Computed values

titanium(III) nitride (TiN) in Fm-3m, #225, freestanding [100]-oriented nanowire, 0.59 nm in diameter,, 12-atom Ti6N6 repeat unit by r²SCAN → mean relative bond-length change Δd/d0 on relaxing the ideal bulk-truncated structure -1.8 %, maximum internuclear distance across the wire 4.7 Å
hydroxylated α-Al2O3(0001) surface with 15.3 bridging OH groups per nm², band of the umbrella of CH3 bonded to O (mixed with the C-C stretch of CH bonded to two C; one mode per cell) at the reacting site after the step O-H* + Hf(MeCp)2Me(OMe) → O-Hf(MeCp)2(OMe)* + CH4, 1.4 nm² supercell by rev-vdW-DF2 (remark: not checked against measurements; the product may have lower forms) → infrared intensity per cell for polarization perpendicular to the surface 0.0 km/mol